Simulation summary

* Mn-Fe-Co compound Mn4FeCo3 (Immm, #71): r²SCAN Mn 3d PDOS at EF (states/eV/Mn atom) 0.21, Fe 3d PDOS at EF (states/eV/Fe atom) 0.082, Co 3d PDOS at EF (states/eV/Co atom) 0.090
* vanadium nickel silicide (VNiSi) (Pnma, #62): r²SCAN V 3d PDOS at EF (states/eV/V atom) 0.44, Ni 3d PDOS at EF (states/eV/Ni atom) 0.19, Si 3p PDOS at EF (states/eV/Si atom) 0.061
* Pd6AuIn2 (C2/m): r²SCAN Pd 4d PDOS at EF (states/eV/Pd atom) 0.33, Au 5d PDOS at EF (states/eV/Au atom) 0.088, In 5s PDOS at EF (states/eV/In atom) 0.074, In 5p PDOS at EF (states/eV/In atom) 0.39
* Y-Mg compound Y5Mg (C2/m, #12): r²SCAN Y 4d PDOS at EF (states/eV/Y atom) 1.35